Simulation summary

Q: What does r2SCAN give for the Y-Ru-In compound Y4Ru3In [P4/mmm, No. 123]?
A: The interband ε2 (0.5 eV) is 62, the interband ε2 (0.75 eV) is 31, the interband ε2 (1 eV) is 33, the interband ε2 (1.25 eV) is 24, the interband ε2 (1.5 eV) is 18 and the interband ε2 (2 eV) is 13.

Task: estimate the r²SCAN shifted to the HSE06 gap with spin–orbit coupling result for LiPb2YSe4 (lithium lead yttrium selenide) [P2/m, No. 10].
Answer: refractive index at long wavelengths 3.13, electronic permittivity 9.77, refractive index at 589 nm 3.73, birefringence at long wavelengths 0.151, birefringence at 589 nm 0.297 and onset of direct absorption at 1 per μm 1.43 eV